Relaxed structures from a DFT study of the reaction Bi(CH3)3(g) → Bi(CH3)2* + CH3* (dissociative adsorption) at the two atoms of one dimer (bare As and bare As) on clean GaAs(001)-c(4×4)β

They can include metastable forms and reference structures, such as a clean host or a free molecule. Learned potentials proposed many of the starting structures, and made any amorphous part.

A slab (As38BiC3Ga24H21), relaxed in r2SCAN+rVV10 with the first 28 atoms held:
87
Lattice="11.2954 0 0 0 11.2954 0 0 0 30" pbc="T T F"
H 0.589 0.589 6
H 6.237 0.589 6
H 2.235 2.235 6
H 7.882 2.235 6
H 5.058 5.058 6
H 10.706 5.058 6
H 0.589 6.237 6
H 6.237 6.237 6
H 2.235 7.882 6
H 7.882 7.882 6
H 5.058 10.706 6
H 10.706 10.706 6
As 1.412 1.412 6.994
As 7.06 1.412 6.994
As 4.236 4.236 6.994
As 9.883 4.236 6.994
As 1.412 7.06 6.994
As 7.06 7.06 6.994
As 4.236 9.883 6.994
As 9.883 9.883 6.994
Ga 2.824 0 8.406
Ga 8.472 0 8.406
Ga 0 2.824 8.406
Ga 5.648 2.824 8.406
Ga 2.824 5.648 8.406
Ga 8.472 5.648 8.406
Ga 0 8.472 8.406
Ga 5.648 8.472 8.406
As 9.879 1.428 9.819
As 4.218 1.474 9.819
As 1.473 4.219 9.82
As 7.089 4.202 9.814
As 4.203 7.089 9.813
As 9.894 7.11 9.818
As 1.427 9.879 9.819
As 7.11 9.893 9.817
Ga 0.044 0.044 11.249
Ga 5.684 0.062 11.18
Ga 5.612 5.612 11.178
Ga 0.061 5.684 11.182
Ga 2.873 8.544 11.249
Ga 8.624 8.624 11.25
Ga 2.892 2.893 11.313
Ga 8.546 2.874 11.25
As 7.106 7.104 12.397
As 10.016 4.236 12.595
As 4.236 10.015 12.591
As 1.455 1.457 12.661
As 7.103 1.457 12.653
As 1.456 7.102 12.654
As 4.27 4.271 12.802
As 9.985 9.986 12.807
Ga 8.517 5.708 13.746
Ga 5.711 8.52 13.742
Ga 2.861 0.065 14.123
Ga 0.069 2.863 14.129
Ga 8.619 0.266 14.174
Ga 5.601 2.67 14.171
Ga 2.671 5.601 14.173
Ga 0.263 8.618 14.174
As 7.179 4.409 15.287
As 9.815 7.056 15.28
As 4.409 7.182 15.28
As 7.056 9.818 15.278
As 4.187 1.385 15.708
As 10.019 1.56 15.718
As 1.39 4.19 15.717
As 1.558 10.021 15.716
As 6.213 6.218 16.716
As 8.028 8.031 16.731
As 8.918 3.497 16.806
As 10.759 5.322 16.794
As 3.495 8.922 16.797
As 5.319 10.76 16.79
H 5.602 3.33 17.889
H 3.225 5.856 18.015
H 4.425 2.492 18.926
C 5.338 3.086 18.918
H 2.483 4.484 18.873
C 3.023 5.422 18.995
H 6.154 2.532 19.382
H 2.435 6.122 19.587
Bi 4.966 4.993 20.085
H 3.163 3.19 21.266
C 3.878 3.869 21.728
H 4.598 3.305 22.32
H 3.356 4.578 22.369

A slab (As38BiC3Ga24H21), relaxed in r2SCAN+rVV10 with the first 28 atoms held:
87
Lattice="11.2954 0 0 0 11.2954 0 0 0 30" pbc="T T F"
H 0.589 0.589 6
H 6.237 0.589 6
H 2.235 2.235 6
H 7.882 2.235 6
H 5.058 5.058 6
H 10.706 5.058 6
H 0.589 6.237 6
H 6.237 6.237 6
H 2.235 7.882 6
H 7.882 7.882 6
H 5.058 10.706 6
H 10.706 10.706 6
As 1.412 1.412 6.994
As 7.06 1.412 6.994
As 4.236 4.236 6.994
As 9.883 4.236 6.994
As 1.412 7.06 6.994
As 7.06 7.06 6.994
As 4.236 9.883 6.994
As 9.883 9.883 6.994
Ga 2.824 0 8.406
Ga 8.472 0 8.406
Ga 0 2.824 8.406
Ga 5.648 2.824 8.406
Ga 2.824 5.648 8.406
Ga 8.472 5.648 8.406
Ga 0 8.472 8.406
Ga 5.648 8.472 8.406
As 9.879 1.428 9.822
As 4.219 1.475 9.816
As 1.472 4.219 9.822
As 7.091 4.2 9.814
As 4.203 7.089 9.816
As 9.891 7.108 9.813
As 1.427 9.879 9.818
As 7.109 9.892 9.819
Ga 0.044 0.042 11.249
Ga 5.684 0.065 11.177
Ga 5.613 5.608 11.179
Ga 0.052 5.682 11.182
Ga 8.622 8.615 11.248
Ga 2.897 2.893 11.311
Ga 8.546 2.874 11.257
Ga 2.872 8.547 11.251
As 7.108 7.096 12.401
As 10.011 4.239 12.606
As 1.446 7.104 12.648
As 4.234 10.024 12.588
As 1.463 1.455 12.656
As 7.101 1.456 12.657
As 4.273 4.266 12.806
As 9.983 9.976 12.799
Ga 5.707 8.522 13.727
Ga 8.507 5.702 13.77
Ga 2.862 0.071 14.131
Ga 0.08 2.858 14.124
Ga 8.617 0.25 14.164
Ga 5.603 2.666 14.186
Ga 2.664 5.604 14.159
Ga 0.26 8.619 14.175
As 4.39 7.185 15.246
As 7.173 4.401 15.324
As 9.803 7.059 15.301
As 7.056 9.802 15.276
As 4.194 1.38 15.729
As 10.036 1.534 15.69
As 1.388 4.199 15.716
As 1.555 10.022 15.716
As 6.168 6.225 16.723
As 8.949 3.462 16.795
As 10.757 5.318 16.801
As 8.001 8.019 16.753
As 3.489 8.903 16.785
As 5.32 10.735 16.788
H 5.341 3.771 18.734
H 6.646 2.59 19.001
C 6.144 3.469 19.406
Bi 7.651 5.144 19.622
H 5.74 3.248 20.392
H 5.516 6.805 20.404
H 9.364 3.292 20.856
C 6.309 6.351 20.997
C 8.764 4.088 21.292
H 6.892 7.127 21.488
H 5.883 5.674 21.734
H 9.409 4.799 21.804
H 8.032 3.674 21.982

A slab (As38BiC3Ga24H21), relaxed in r2SCAN+rVV10 with the first 28 atoms held:
87
Lattice="11.2954 0 0 0 11.2954 0 0 0 30" pbc="T T F"
H 0.589 0.589 6
H 6.237 0.589 6
H 2.235 2.235 6
H 7.882 2.235 6
H 5.058 5.058 6
H 10.706 5.058 6
H 0.589 6.237 6
H 6.237 6.237 6
H 2.235 7.882 6
H 7.882 7.882 6
H 5.058 10.706 6
H 10.706 10.706 6
As 1.412 1.412 6.994
As 7.06 1.412 6.994
As 4.236 4.236 6.994
As 9.883 4.236 6.994
As 1.412 7.06 6.994
As 7.06 7.06 6.994
As 4.236 9.883 6.994
As 9.883 9.883 6.994
Ga 2.824 0 8.406
Ga 8.472 0 8.406
Ga 0 2.824 8.406
Ga 5.648 2.824 8.406
Ga 2.824 5.648 8.406
Ga 8.472 5.648 8.406
Ga 0 8.472 8.406
Ga 5.648 8.472 8.406
As 9.878 1.427 9.815
As 4.22 1.472 9.822
As 1.474 4.219 9.816
As 7.089 4.204 9.816
As 4.202 7.092 9.811
As 9.893 7.11 9.819
As 1.429 9.879 9.822
As 7.108 9.894 9.816
Ga 0.04 0.045 11.246
Ga 5.684 0.057 11.186
Ga 8.547 2.869 11.249
Ga 5.61 5.618 11.177
Ga 0.063 5.682 11.18
Ga 8.618 8.624 11.25
Ga 2.892 2.896 11.311
Ga 2.88 8.547 11.253
As 7.099 7.111 12.402
As 10.021 4.229 12.59
As 1.462 7.102 12.65
As 4.243 10.012 12.607
As 1.451 1.461 12.654
As 7.104 1.453 12.654
As 4.268 4.278 12.798
As 9.979 9.986 12.803
Ga 8.518 5.703 13.729
Ga 5.713 8.516 13.774
Ga 2.853 0.075 14.119
Ga 0.07 2.859 14.134
Ga 8.618 0.262 14.18
Ga 5.604 2.682 14.16
Ga 2.672 5.606 14.178
Ga 0.259 8.615 14.16
As 7.175 4.413 15.272
As 9.817 7.055 15.252
As 4.41 7.178 15.317
As 7.061 9.812 15.317
As 4.18 1.407 15.694
As 10.019 1.557 15.726
As 1.387 4.196 15.723
As 1.544 10.026 15.699
As 8.044 8.002 16.747
As 8.909 3.5 16.791
As 10.743 5.329 16.774
As 6.218 6.196 16.75
As 3.468 8.933 16.806
As 5.291 10.778 16.784
H 7.64 11.07 19.305
Bi 6.066 8.744 19.504
H 8.67 9.725 19.857
C 7.71 10.222 19.984
H 4.226 10.745 20.214
C 4.491 9.82 20.723
H 7.522 6.73 20.837
H 3.613 9.184 20.815
H 7.589 10.553 21.014
C 6.658 7.308 21.159
H 5.822 6.641 21.365
H 4.911 10.035 21.704
H 6.904 7.892 22.044
